First-principles data

methylated a-SiO₂ slab modeling SiOCH, bearing 2.8 Si-CH₃ groups and 1.4 OH groups per nm², reaction O-[C3H9Si]* + RuCpEt(CO)2 → O-Ru(C5H5)(CO)2* + [C3H9Si]Et (RuCpEt(CO)2 = dicarbonyl(cyclopentadienyl)(ethyl)ruthenium) at a full inhibitor layer of (dimethylamino)trimethylsilane (bound by SiMe3(NMe2) + H* → SiC3H9* + C2H7N; 0.7 per nm²), 1.45 nm² cell, gas at 10 Pa / transition-state theory on rev-vdW-DF2//r2SCAN+rVV10 (remark: not checked against measurements; a higher saddle may lie on the way; a spectator ligand has slipped on or left its metal; one patch of a glass that a learned potential made; the slab may have a lower form; with estimated vibrations) / log10 of the forward rate constant from the adsorbed state (s⁻¹) at 250 °C: -22.0